DFT results

Formula & System & Functional & Remark & Infrared intensity per cell for polarization perpendicular to the surface [km/mol] \\
\hline
bare α-quartz SiO2(0001), closed by siloxane bridges & band of the antisymmetric Si-O stretch of O bonded to Hf and two Si (the lower in wavenumber of 2 such; one mode per cell) at the reacting site after the step HfCl4 → HfCl3* + Cl*, A$_{cell}$ = 1.4 nm² & GGA-PBEsol & not checked against measurements; the product may have lower forms & 9.5 \\
Si (001) (2×1 phase, H-capped elsewhere) & band of the twist of GeH2 bonded to two Si (mixed with the wag of GeH2 bonded to two Si; one mode per cell) at the reacting site before the step Cl* + H* → HCl(g) (with one atom from each of two neighbouring top atoms that aren't dimerised (SiH-Cl and GeH-H); each site atom also has an outer H), A$_{cell}$ = 2.4 nm² & GGA-PBEsol & not checked against measurements & 0.0 \\